Simulation summary

According to ωB97X-D3(BJ), the gas-phase adduct of InCl3 with H2O2 preceding protonolysis to In(OOH)Cl2 and HCl (multiplicity: singlet) has a length of the In–Cl bond that is cleaved in the reaction of 2.33 Å, a Mayer bond index of the In-Cl bond that the reaction cleaves of 0.92, a length of the H–O bond that is cleaved in the reaction of 0.98 Å, a Mayer bond index of the H-O bond that the reaction cleaves of 0.92, a d(In–O) for the bond formed by the reaction of 2.31 Å and a Mayer bond order (MBO) of the In–O bond created during the reaction of 0.33.